Calculated properties

titanium mononitride (Fm3̄m, cubic), A step (close-packed, with a square microfacet) on the Ti-ended (111) surface, unreconstructed, one layer high, from the vicinal (113) surface with terraces 4.3 Å wide, lowest-energy edge termination in PBEsol at midway chemical potentials, whose least coordinated atom is N with 3 neighbours, with 1.3 more N atoms per period than the crystal and its terraces would have, for the N atom with 5 neighbours within 2.53 Å / PBEsol / z − z_bulk (z along the outward normal of the vicinal surface) -0.03 Å / mean signed deviation of bond lengths from their bulk values -0.4 %
cobalt metal (Fm3̄m, cubic), B step (close-packed, with a triangular microfacet) on the (111) surface, unreconstructed, one layer high, from the vicinal (553) surface with terraces 9.2 Å wide, for the Co atom with 7 neighbours within 2.94 Å / PBEsol / z − z_bulk (z along the outward normal of the vicinal surface) -0.11 Å / mean signed deviation of bond lengths from their bulk values -2.2 % / mean energy of the filled d states (E_F set to zero) -2.00 eV / local magnetic moment 1.80 Bohr magnetons
aluminium arsenide (1 1 1) (F4̄3m, cubic), 19.7 Å slab, relaxed in the 1×1 cell, cut between atomic planes 2.46 Å apart, with Al outermost on one side and As on the other, on the side cut with Al outermost, for the Al atom 0.70 Å below the outermost atom / r2SCAN (remark: may depend on the slab's thickness) / vertical shift from the bulk lattice site (positive towards the vacuum) -1.31 Å / in-plane displacement from the bulk position 0.00 Å / QTAIM atomic charge 1.66 e / shortest Al-As interatomic distance 2.421 Å / local magnetic moment 0.07 Bohr magnetons
carbon (3 1 1) (Fd3̄m, cubic), 18.2 Å slab, relaxed in the 1×1 cell, cut between atomic planes 0.80 Å apart, for the C atom 1.20 Å below the outermost atom / r2SCAN / vertical shift from the bulk lattice site (positive towards the vacuum) 0.03 Å / in-plane displacement from the bulk position 0.00 Å / QTAIM atomic charge 0.08 e / nearest-neighbour C-C distance 1.481 Å